With hybrid DFT (HSE06), we obtain for interfacial Cl interstitial, WSi2(110) on Si(111) (1.95 x 10^14 cm^-2) (remark: another sort of site lies lower; the contact is strongly strained; a lone dopant may differ; an idealized interface; the same calculation in r2SCAN failed its lab check) a partition energy ΔE_part (WSi2 − Si) of 7.28 eV.